Simulation summary

| formula | system | method | remark | result |
|---|---|---|---|---|
| B + W system (two neutral atoms in free space) | sign convention: + for a positive W end, state: lowest found | scalar-relativistic r2SCAN | - | electric dipole moment at an internuclear distance of 1 Å 0.92 D; electric dipole moment at an internuclear distance of 1.1 Å 2.58 D; electric dipole moment at an internuclear distance of 1.2 Å 3.17 D; electric dipole moment at an internuclear distance of 1.3 Å 2.87 D; electric dipole moment at an internuclear distance of 1.4 Å 3.13 D; electric dipole moment at an internuclear distance of 1.5 Å 3.24 D |
| gaseous Ga(NMe2) | - | PBE0-D3(BJ) | - | dipole moment 0.62 D; E(HOMO) -6.02 eV; theoretical E_gap (HOMO-LUMO) 4.78 eV; zero-point energy (ZPE) 211.9 kJ/mol; absolute entropy at 298 K (standard state) 316 J/(mol K); harmonic IR peak position of the most intense band 2965 cm⁻¹ |
| gaseous MoO(OSiH2OSiH2OSiH2F)F3 | - | ωB97X-D3(BJ) | - | dipole moment 3.09 D |
| gaseous Ir(O)H | name: hydridooxoiridium | ωB97M-V without VV10//ωB97X-D3(BJ) | - | dipole moment 2.84 D |
| gaseous Ge(CH2SiMe3)Cl3 | name: trichloro(trimethylsilylmethyl)germane | ωB97M-V without VV10//ωB97X-D3(BJ) | - | dipole moment 3.33 D |
| gaseous Zr(OMe)4(OH2) | name: aquatetramethoxozirconium | ωB97M-V without VV10//ωB97X-D3(BJ) | - | dipole moment 0.99 D |
| gaseous InCl2(NMe3) | name: dichloro(trimethylamine)indium | ωB97M-V without VV10//ωB97X-D3(BJ) | - | dipole moment 6.25 D |
| gaseous [Mo(NH2)5]2 | - | PBE0-D3(BJ) | a ground state's spin is unsure | dipole moment 0.80 D; E(HOMO) -5.87 eV; theoretical E_gap (HOMO-LUMO) 4.11 eV; zero-point energy (ZPE) 679.7 kJ/mol; absolute entropy at 298 K (standard state) 622 J/(mol K); harmonic IR peak position of the most intense band 686 cm⁻¹ |
| gaseous TeMe(SMe) | - | PBE0-D3(BJ) | - | dipole moment 1.85 D; E(HOMO) -6.14 eV; theoretical E_gap (HOMO-LUMO) 4.94 eV; zero-point energy (ZPE) 198.1 kJ/mol; absolute entropy at 298 K (standard state) 364 J/(mol K); harmonic IR peak position of the most intense band 3056 cm⁻¹ |
| S + Sn system (two neutral atoms in free space) | sign convention: + for a positive Sn end, state: lowest found | scalar-relativistic r2SCAN | - | electric dipole moment at an internuclear distance of 0.25 Å -0.35 D; electric dipole moment at an internuclear distance of 0.3 Å -1.90 D; electric dipole moment at an internuclear distance of 0.35 Å -2.38 D; electric dipole moment at an internuclear distance of 0.4 Å -2.67 D; electric dipole moment at an internuclear distance of 0.45 Å -2.61 D; electric dipole moment at an internuclear distance of 0.5 Å -1.99 D |
| gaseous AlH2(NHMe) | - | PBE0-D3(BJ) | - | dipole moment 1.15 D; E(HOMO) -6.90 eV; theoretical E_gap (HOMO-LUMO) 6.11 eV; zero-point energy (ZPE) 177.8 kJ/mol; absolute entropy at 298 K (standard state) 292 J/(mol K); harmonic IR peak position of the most intense band 1930 cm⁻¹ |
| an isolated pair of neutral Y and Au atoms | lowest electronic state found, positive if the Au end is positive | scalar-relativistic r2SCAN | - | electric dipole moment at an internuclear distance of 0.8 Å -5.67 D; electric dipole moment at an internuclear distance of 0.9 Å -5.58 D; electric dipole moment at an internuclear distance of 1 Å -5.89 D; electric dipole moment at an internuclear distance of 1.1 Å -6.31 D; electric dipole moment at an internuclear distance of 1.2 Å -6.70 D; electric dipole moment at an internuclear distance of 1.3 Å -7.00 D |